Simulation summary

Task: estimate the PET-MAD-S 1.6+D3(BJ) (machine-learned potential) result for LaTeCl (P6₃mc).
Answer: C44 19.86 GPa and isotropic Poisson ratio (VRH) 0.323

Q: What does DFT-PBE give for Mo₂Ru₂CP₃ (P3m1) ((0001) biaxial strain, ε_∥ = +2.25%, ε_⊥ = 0)?
A: The average DOS within approximately ±0.2 eV of the Fermi level is 0.666 states/eV per atom, the strain energy per atom is 18.50 meV/atom and the ⟨σ_∥⟩ (tension positive) is 9.504 GPa.

Task: estimate the DFT (LDA) result for Sr₃ZnFe₂O₆ (P4/mmm).
Answer: calculated E_g 0.0 eV

Q: What does DFT-PBEsol give for GaAlP₂ (Cm) (uniaxial strain ∥ [010]: -1.2%)?
A: The electron effective mass is 0.33 m_0.

Task: estimate the DFT (LDA) result for LiCuCl2 (R-3m) (at 9 GPa).
Answer: orientationally averaged effective hole mass (harmonic average) 1.254 m_0

Task: estimate the PBE+D3(BJ) result for InGaSSe (P-6m2) (-1.5% biaxial strain in the (0001) plane).
Answer: frequency of the lowest Γ-point optical mode (negative values denote imaginary frequencies) 18.83 cm^-1

Task: estimate the HSE03 result for K2Na2H4SeS3 (Cm) (+2.25% shear strain between [100] and [010]).
Answer: calculated minimum direct band gap 3.721 eV

Q: What does HSE03 give for Ga₂InP₂As (Imm2)?
A: The calculated E_g is 1.4 eV.

Task: estimate the PW91 result for AgCuGa (I4mm).
Answer: average DOS within approximately ±0.2 eV of the Fermi level 0.240 states/eV per atom and average v_F 11.30 10⁵ m/s

Task: estimate the DFT-r2SCAN result for MgIn₂As₂ (R3̄m).
Answer: average DOS within approximately ±0.2 eV of the Fermi level 0.073 states/eV per atom

Task: estimate the DFT-PBEsol result for ZrMnAu (C2/m) ((010) biaxial strain, ε_∥ = -3%, ε_⊥ = 0).
Answer: average DOS within approximately ±0.2 eV of the Fermi level 0.879 states/eV per atom, spin polarization ratio near the Fermi energy -1.55 %, maximum local spin moment 2.879 μ_B and ⟨σ_∥⟩ (tension positive) -10.28 GPa

Task: estimate the HSE06@PBE result for Ge3N4 (P31c) (-2% biaxial strain in the (0001) plane).
Answer: calculated E_g 4.1 eV